Calculated properties

VRuNiGa [I-4m2] | MACE-MPA-0 (machine-learned potential) | minimum optical phonon frequency ω_min at the Γ point (imaginary modes negative) 135.9 cm^-1
Cd4SnS5 [I4/mmm] | PBEsol | minimum optical phonon frequency ω_min at the Γ point (imaginary modes negative) 40.28 cm^-1
WMo2Al8 [C2/m] | MACE-MPA-0 (machine-learned potential) | minimum optical phonon frequency ω_min at the Γ point (imaginary modes negative) 106.3 cm^-1
CoPd2Al3 [P4/mmm] | PBEsol | minimum optical phonon frequency ω_min at the Γ point (imaginary modes negative) 89.69 cm^-1
ZrNb2Mo [P4/mmm] | PBEsol | minimum optical phonon frequency ω_min at the Γ point (imaginary modes negative) 117.2 cm^-1
NbNi2Al [P4/mmm] | MACE-MPA-0 (machine-learned potential) | minimum optical phonon frequency ω_min at the Γ point (imaginary modes negative) 135.3 cm^-1
MnCr2TaO8 [Cmmm] | PET-OMat-S (machine-learned potential) (remark: not the ground state) | minimum optical phonon frequency ω_min at the Γ point (imaginary modes negative) 92.70 cm^-1
Sc2CuGa3 [P3m1] | PBEsol | minimum optical phonon frequency ω_min at the Γ point (imaginary modes negative) 120.2 cm^-1
Ag5Cu [Amm2] | PBEsol | minimum optical phonon frequency ω_min at the Γ point (imaginary modes negative) 60.63 cm^-1
ordered Cd0.8Hg0.2S0.8Te0.2 [Cm] | PET-MAD-S 1.6 (machine-learned potential) | minimum optical phonon frequency ω_min at the Γ point (imaginary modes negative) 20.06 cm^-1
BaAl2Sn2 [P4/nmm] | PBEsol | minimum optical phonon frequency ω_min at the Γ point (imaginary modes negative) 50.17 cm^-1
BaCuCoF6 [C2] | PBEsol | minimum optical phonon frequency ω_min at the Γ point (imaginary modes negative) 61.45 cm^-1
MgTaRuIr [F-43m] | PET-OMAD-S (machine-learned potential) | minimum optical phonon frequency ω_min at the Γ point (imaginary modes negative) 155.6 cm^-1
TiTa2Mo [Immm] | EAM (force field) | minimum optical phonon frequency ω_min at the Γ point (imaginary modes negative) 99.67 cm^-1
Mn2Pd3Au6 [C2/m] | PET-OMat-S (machine-learned potential) | minimum optical phonon frequency ω_min at the Γ point (imaginary modes negative) 46.10 cm^-1
SrPb4Se5 [Immm] | PET-OMAD-S (machine-learned potential) | minimum optical phonon frequency ω_min at the Γ point (imaginary modes negative) 31.85 cm^-1
Mg6Pd2Cu [P-3m1] | EAM (force field) | minimum optical phonon frequency ω_min at the Γ point (imaginary modes negative) 63.41 cm^-1
CsSnSbBr6 [P312] | r²SCAN | minimum optical phonon frequency ω_min at the Γ point (imaginary modes negative) -43.23 cm^-1
LaAu2ZnAl [I-4m2] | PBEsol | minimum optical phonon frequency ω_min at the Γ point (imaginary modes negative) 49.57 cm^-1
MgPd7Sb2As2 [C2/m] | PET-MAD-S 1.6 (machine-learned potential) | minimum optical phonon frequency ω_min at the Γ point (imaginary modes negative) 30.11 cm^-1
YHBrI [R3m] | PET-OMat-S+D3(BJ) (machine-learned potential) | minimum optical phonon frequency ω_min at the Γ point (imaginary modes negative) 87.70 cm^-1
TaIr8 [I4/mmm] | SevenNet-l3i5 (machine-learned potential) | minimum optical phonon frequency ω_min at the Γ point (imaginary modes negative) 85.75 cm^-1
Ti2Cr2C3 [C2/m] | SevenNet-0 (machine-learned potential) | minimum optical phonon frequency ω_min at the Γ point (imaginary modes negative) 165.9 cm^-1
PbSnSTe [Cm] | PBEsol | minimum optical phonon frequency ω_min at the Γ point (imaginary modes negative) 23.90 cm^-1